First-principles data

r2SCAN meta-GGA run on NaMoO2 in R-3m, (11-20) surface, 7.1 Å film (remark: doubtful: it includes the strain energy of another functional's geometry) finished: surface energy = 1.27 J/m²
SevenNet-l3i5 (machine-learned potential) run on MoTiN in Imma, orthorhombic, (110) face, film 7.4 angstroms in thickness finished: surface energy = 2.20 J/m²
MEAM (force field) run on AlFe in Pm3̄m, cubic, (110) face, film 8.2 angstroms in thickness finished: surface energy = 1.67 J/m²
PET-OMat-S (machine-learned potential) run on AuCuSnBi in P3m1, (11-20) surface, 4.4 Å film finished: surface energy = 0.47 J/m²
DFT-LDA run on In₅As₃Sb₂ in Imm2, orthorhombic, (100) face, film 4.5 angstroms in thickness (remark: doubtful: it includes the strain energy of another functional's geometry) finished: surface energy = 0.50 J/m²
DFT-LDA run on MgCaSi in Pnma, orthorhombic, (001) face, film 12.4 angstroms in thickness (remark: doubtful: it includes the strain energy of another functional's geometry) finished: surface energy = 1.00 J/m²
GGA-PBE run on Zn2SiO4 in I-42d, (110) surface, 12.4 Å film (remark: doubtful: it includes the strain energy of another functional's geometry) finished: surface energy = 0.89 J/m²
GGA-PBE run on TaTi in Cmmm, orthorhombic, (100) face, film 4.9 angstroms in thickness (remark: doubtful: it includes the strain energy of another functional's geometry) finished: surface energy = 1.97 J/m²
GGA-PBE run on InN, (112̄0) face, film 9.0 angstroms in thickness finished: surface energy = 1.27 J/m²
GGA-PBEsol run on Al₃As₂Bi in I4̄m2, tetragonal, (100) face, film 4.2 angstroms in thickness finished: surface energy = 0.54 J/m²
PET-OMat-S (machine-learned potential) run on bcc Fe in Im3̄m, cubic, (001) face, film 18.5 angstroms in thickness finished: surface energy = 2.67 J/m² [lab value: Fe (bcc, Im-3m): mean surface energy = 2.1 J/m²]
optB88-vdW run on TlSe-type TlInTe₂ in I4/mcm, tetragonal, (101) face, film 10.8 angstroms in thickness (remark: doubtful: it includes the strain energy of another functional's geometry) finished: surface energy = -0.12 J/m²
rigid-ion Morse (force field) run on MgO in Fm-3m, (110) surface, 19.3 Å film finished: surface energy = 2.02 J/m² [lab value: MgO (Fm-3m): mean surface energy = 1 J/m² (298 K, in vacuum)]
GGA-PBEsol run on MnBe₂ in P6₃/mmc, hexagonal, (101̄0) face, film 10.7 angstroms in thickness (remark: doubtful) finished: surface energy = 3.63 J/m²
GGA-PBE run on Al₂NiCo in Pmm2, orthorhombic, (110) face, film 8.7 angstroms in thickness finished: surface energy = 1.32 J/m²
SevenNet-l3i5 (machine-learned potential) run on rhombohedral Al₄C₃, (112̄0) face, film 6.7 angstroms in thickness finished: surface energy = 1.75 J/m²
GGA-PBEsol run on Pd₃Ti₂ in Cmcm, orthorhombic, (001) face, film 4.6 angstroms in thickness finished: surface energy = 1.74 J/m²
DFT-LDA run on CuRhCs₄C₄ in P3̄m1, trigonal, (112̄0) face, film 5.6 angstroms in thickness (remark: doubtful: it includes the strain energy of another functional's geometry) finished: surface energy = 0.27 J/m²
GGA-PBE run on Al₂NiRu in P4/mmm, tetragonal, (110) face, film 10.5 angstroms in thickness (remark: doubtful: it includes the strain energy of another functional's geometry) finished: surface energy = 1.95 J/m²
MACE-MPA-0 (machine-learned potential) run on galena (PbS), (001) face, film 8.8 angstroms in thickness finished: surface energy = 0.25 J/m²
WC run on hcp Cu in P63/mmc, (10-10) surface, 10.9 Å film (remark: doubtful: it includes the strain energy of another functional's geometry) finished: surface energy = 1.69 J/m² [lab value: Cu (Fm-3m): mean surface energy = 1.72 J/m² (solid at melting point)]
PW91 run on wurtzite CdTe in P6₃mc, hexagonal, (101̄0) face, film 4.0 angstroms in thickness (remark: doubtful: it includes the strain energy of another functional's geometry) finished: surface energy = 0.22 J/m²
EAM (force field) run on Al2Cu in P-3m1, (10-10) surface, 12.3 Å film finished: surface energy = 1.28 J/m²
r2SCAN meta-GGA run on GaAlAs2 in R3m, (11-20) surface, 10.0 Å film finished: surface energy = 0.79 J/m²
MACE-MPA-0 (machine-learned potential) run on VO₂(R), (001) face, film 4.3 angstroms in thickness finished: surface energy = 1.39 J/m²
GGA-PBE run on Si₃CGe₂ in P3m1, trigonal, (112̄0) face, film 3.6 angstroms in thickness (remark: doubtful: it includes the strain energy of another functional's geometry) finished: surface energy = 0.43 J/m²
GGA-PBEsol run on GeSi4C in Imm2, (010) surface, 7.2 Å film finished: surface energy = 1.15 J/m²
GGA-PBEsol run on chalcopyrite InCuSe₂ in I4̄2d, tetragonal, (110) face, film 6.1 angstroms in thickness finished: surface energy = 0.39 J/m²
GGA-PBEsol run on PtZrGe in F4̄3m, cubic, (110) face, film 8.7 angstroms in thickness finished: surface energy = 2.11 J/m²
PBE+D3 run on LaNaOSe in R3m, rhombohedral, (112̄0) face, film 8.0 angstroms in thickness (remark: doubtful: it includes the strain energy of another functional's geometry) finished: surface energy = 0.72 J/m²
rigid-ion Morse (force field) run on ilmenite-type SnZnO₃, (0001) face, film 9.5 angstroms in thickness finished: surface energy = 0.88 J/m²
MACE-MPA-0 (machine-learned potential) run on NiSb₂ in Pnnm, orthorhombic, (010) face, film 9.5 angstroms in thickness finished: surface energy = 0.60 J/m²